First-principles data

amorphous WO3 with 4.1 OH per nm² (a model of tungsten's native oxide), reaction Ru(EtCp)2 → Ru(EtCp)* + EtCp* (Ru(EtCp)2 = bis(ethylcyclopentadienyl)ruthenium), 1.46 nm² cell by r²SCAN+rVV10 (remark: one patch of a glass that a learned potential made; the saddle covers only part of the step) -> Ru–O separation at the saddle point for the bond that forms 1.96 Å, C–W separation at the saddle point for the bond that forms 2.44 Å, smallest of the 5 scissile ruthenium–carbon bond distances at the transition state 3.26 Å, longest ruthenium–carbon distance in the transition state among the 5 such bonds broken in the reaction 4.43 Å, TS imaginary frequency (lower bound) 83 1/cm
amorphous InGaZnO4 with 6.9 OH per nm², reaction Ru(EtCp)2 → Ru(EtCp)* + EtCp* (Ru(EtCp)2 = bis(ethylcyclopentadienyl)ruthenium), 1.16 nm² cell by r²SCAN+rVV10 (remark: crowded by its periodic images; one patch of a glass that a learned potential made; the saddle covers only part of the step; the slab has a lower form) -> Ru–O separation at the saddle point for the bond that forms 2.18 Å, C–Zn separation at the saddle point for the bond that forms 2.63 Å, smallest of the 5 scissile ruthenium–carbon bond distances at the transition state 2.33 Å, longest ruthenium–carbon distance in the transition state among the 5 such bonds broken in the reaction 3.70 Å, TS imaginary frequency (lower bound) 62 1/cm